{"formula": "B2 PdBe", "sg": "Pm-3m", "xc": "LAK", "remark": "not checked against measurements; the lattice has imaginary phonons at 295 K in one or more functionals", "resistivity–mean free path product, constant-λ approximation [×10⁻¹⁶ Ω m²]": 8.01}
{"formula": "tetragonal TiGeSb", "sg": "P4/nmm", "case": "r2SCAN-optimized geometry", "xc": "HSE06", "ρλ along the a axis at constant λ [×10⁻¹⁶ Ω m²]": 12.6, "ρ₀λ product along c (constant mean free path approximation) [×10⁻¹⁶ Ω m²]": 51.1, "constant-mean-free-path ρλ (harmonic mean over the three principal axes) [×10⁻¹⁶ Ω m²]": 16.8}
{"formula": "Mo5SiB2", "sg": "I4/mcm", "case": "r2SCAN structure", "xc": "HSE06", "ρλ along the a axis at constant λ [×10⁻¹⁶ Ω m²]": 11.6, "ρ₀λ product along c (constant mean free path approximation) [×10⁻¹⁶ Ω m²]": 8.55, "constant-mean-free-path ρλ (harmonic mean over the three principal axes) [×10⁻¹⁶ Ω m²]": 10.4}
{"formula": "cubic La₄Pb₃", "sg": "I-43d", "case": "r2SCAN-optimized geometry", "xc": "r²SCAN", "remark": "its Fermi surface is small, so slight doping could change this greatly; it has a gap, or nearly one, in some functional, so may be no metal", "resistivity–mean free path product, constant-λ approximation [×10⁻¹⁶ Ω m²]": 670}
{"formula": "L12 ScGa3", "sg": "Pm-3m", "case": "r2SCAN structure", "xc": "r²SCAN", "resistivity–mean free path product, constant-λ approximation [×10⁻¹⁶ Ω m²]": 9.22}
{"formula": "tetragonal LiLaBi₂", "sg": "P4/nmm", "case": "r2SCAN-optimized geometry", "xc": "PBEsol", "remark": "without dispersion, so weakly bound layers or chains may lie too far apart", "ρλ along the a axis at constant λ [×10⁻¹⁶ Ω m²]": 18.3, "ρ₀λ product along c (constant mean free path approximation) [×10⁻¹⁶ Ω m²]": 119, "constant-mean-free-path ρλ (harmonic mean over the three principal axes) [×10⁻¹⁶ Ω m²]": 25.4}
{"formula": "YMgGa", "sg": "P-62m", "case": "r2SCAN structure", "xc": "PBEsol", "ρλ along the a axis at constant λ [×10⁻¹⁶ Ω m²]": 143, "ρ₀λ product along c (constant mean free path approximation) [×10⁻¹⁶ Ω m²]": 55.2, "constant-mean-free-path ρλ (harmonic mean over the three principal axes) [×10⁻¹⁶ Ω m²]": 93.3}
{"formula": "tetragonal Hf₂Ni₂Sn", "sg": "P4₂/mnm", "case": "r2SCAN-optimized geometry", "xc": "r²SCAN", "ρλ along the a axis at constant λ [×10⁻¹⁶ Ω m²]": 34.6, "ρ₀λ product along c (constant mean free path approximation) [×10⁻¹⁶ Ω m²]": 19.4, "constant-mean-free-path ρλ (harmonic mean over the three principal axes) [×10⁻¹⁶ Ω m²]": 27.4}
{"formula": "orthorhombic BaPdSb₂", "sg": "Cmcm", "case": "r2SCAN cell and atomic positions, with b > c > a", "xc": "r²SCAN", "remark": "without dispersion, so weakly bound layers or chains may lie too far apart", "ρλ along the a axis at constant λ [×10⁻¹⁶ Ω m²]": 25.1, "b-axis ρ₀λ figure of merit in the constant-mean-free-path approximation [×10⁻¹⁶ Ω m²]": 69.7, "ρ₀λ product along c (constant mean free path approximation) [×10⁻¹⁶ Ω m²]": 19.4, "constant-mean-free-path ρλ (harmonic mean over the three principal axes) [×10⁻¹⁶ Ω m²]": 28.4}
{"formula": "cubic niobium carbide", "xc": "r²SCAN", "remark": "not checked against measurements", "resistivity–mean free path product, constant-λ approximation [×10⁻¹⁶ Ω m²]": 7.17}
{"formula": "ullmannite-type NiSbSe", "case": "r2SCAN-optimized geometry", "xc": "PBEsol", "resistivity–mean free path product, constant-λ approximation [×10⁻¹⁶ Ω m²]": 21.5}
{"formula": "Al6Re", "sg": "Cmcm", "xc": "TASK", "remark": "not checked against measurements", "ρλ along the a axis at constant λ [×10⁻¹⁶ Ω m²]": 52.6, "b-axis ρ₀λ figure of merit in the constant-mean-free-path approximation [×10⁻¹⁶ Ω m²]": 26.6, "ρ₀λ product along c (constant mean free path approximation) [×10⁻¹⁶ Ω m²]": 21.7, "orientation-averaged ρ₀λ figure of merit in the constant-mean-free-path approximation [×10⁻¹⁶ Ω m²]": 29.2}
{"formula": "orthorhombic barium monosilicide", "sg": "Cmcm", "case": "geometry optimized at the r²SCAN level, axis convention c < a < b", "xc": "LAK", "ρλ along the a axis at constant λ [×10⁻¹⁶ Ω m²]": 139, "b-axis ρ₀λ figure of merit in the constant-mean-free-path approximation [×10⁻¹⁶ Ω m²]": 167, "ρ₀λ product along c (constant mean free path approximation) [×10⁻¹⁶ Ω m²]": 55.7, "constant-mean-free-path ρλ (harmonic mean over the three principal axes) [×10⁻¹⁶ Ω m²]": 96.4}
{"formula": "Mg2Cu", "sg": "Fddd", "case": "with a the shortest axis and c the longest", "xc": "r²SCAN + SOC", "remark": "not checked against measurements", "ρλ along the a axis at constant λ [×10⁻¹⁶ Ω m²]": 12.1, "b-axis ρ₀λ figure of merit in the constant-mean-free-path approximation [×10⁻¹⁶ Ω m²]": 13.9, "ρ₀λ product along c (constant mean free path approximation) [×10⁻¹⁶ Ω m²]": 17.1, "orientation-averaged ρ₀λ figure of merit in the constant-mean-free-path approximation [×10⁻¹⁶ Ω m²]": 14.1}
{"formula": "orthorhombic Lu₃Ir₂Ge₃", "sg": "Cmcm", "case": "crystal structure from r²SCAN, cell edges a, b, c in order of increasing length", "xc": "r²SCAN + SOC", "ρλ along the a axis at constant λ [×10⁻¹⁶ Ω m²]": 17.2, "b-axis ρ₀λ figure of merit in the constant-mean-free-path approximation [×10⁻¹⁶ Ω m²]": 36.1, "ρ₀λ product along c (constant mean free path approximation) [×10⁻¹⁶ Ω m²]": 34.7, "constant-mean-free-path ρλ (harmonic mean over the three principal axes) [×10⁻¹⁶ Ω m²]": 26.2}
{"formula": "Y4Rh9Si5", "sg": "R-3m", "case": "r2SCAN structure", "xc": "HSE06", "ρλ along the a axis at constant λ [×10⁻¹⁶ Ω m²]": 33.4, "ρ₀λ product along c (constant mean free path approximation) [×10⁻¹⁶ Ω m²]": 13.2, "constant-mean-free-path ρλ (harmonic mean over the three principal axes) [×10⁻¹⁶ Ω m²]": 22.1}